Computed values

According to r2SCAN meta-GGA, I1 O6 Rh1 Sr1 (space group P312) has an electron effective mass m* of 0.95 m0.
At the HSE12s level, substitutional Sn on the Ta site (next to 5 Si, 2 Ta and 8 V) in ordered Ta₁.₅Nb₀.₅V₃Si₃ (space group Amm2) (substitution level 1/6) shows an electronic DOS in a window of about ±0.4 eV centered on the Fermi energy of 0.434 states/eV per atom.
According to GGA-PBEsol, neutral Sb on the Mn site in Li1 Mn1 Sb1 (space group P4/nmm) (24 atoms per supercell) has a total spin moment ms of the cell of 4 μB and a maximum local spin moment of 3.784 μB.
At the HSE06 hybrid DFT level, the (100) surface of YHOSe (space group P21/m) (20.6 Å film) shows a calculated band gap Eg of 3.1 eV.